Calculations on Ba₂LaAg₅O₆ in C2/m, monoclinic with r2SCAN shifted to the HSE06 gap yield a n (E ∥ b, λ = 589 nm) of 2.41, a principal refractive index at 589 nm (47° from a) of 2.55 and an index of refraction at 589 nm for light polarized 33° from the c-axis of 2.81.
Calculations on Cs₂SnF₆ in P3̄m1, trigonal with r2SCAN shifted to the HSE06 gap yield an ordinary-ray index of refraction at a wavelength of 589 nm of 1.50 and a c-axis refractive index at 589 nm of 1.49.